First-principles data

crystal; symmetry; theory; result
BaRhZnGa2; P4/mmm; DFT (r2SCAN); "number of 4s electrons per gallium atom in filled states 1.4; barycentre of the filled part of the Ga 4s band referenced to the Fermi energy -6.41 eV; number of 4p electrons per gallium atom in filled states 2.3; barycentre of the filled part of the Ga 4p band referenced to the Fermi energy -2.67 eV"
C5H3NO3S; Pna21; r2SCAN with spin–orbit coupling; r2SCAN-calculated gap including spin-orbit effects 2.04 eV
Cs3PuCl7; Cm; r2SCAN+U; VBM-referenced center of mass of the occupied Cl 3p partial DOS -1.52 eV
C10H8Cu2N8; P21/c; r2SCAN with spin–orbit coupling; "spin-splitting energy ΔE (VB) 0.00 meV; linear spin-splitting coefficient for holes 0.00 eV Å; CB spin splitting 0.00 meV; spin-splitting parameter α of the conduction band 0.00 eV Å"